{"formula": "a-SiO₂ (4.1 OH/nm²)", "case": "reaction O-H* + Si3H8 → O-SiH2(SiH3)* + SiH4 (first ligand exchange), slab area 1.45 nm² per cell", "xc": "HSE06-D3(BJ)//r2SCAN+rVV10 with a CCSD(T) cluster correction", "remark": "r2SCAN+rVV10 missed its lab check on barriers; one patch of a glass that a learned potential made", "activation barrier (from the adsorbed state) [eV]": 2.10, "transition-state energy (relative to the separated reactants) [eV]": 1.27, "reverse barrier (from the adsorbed products) [eV]": 2.78, "overall barrier (largest rise from any state to a later one, desorption included) [eV]": 2.10}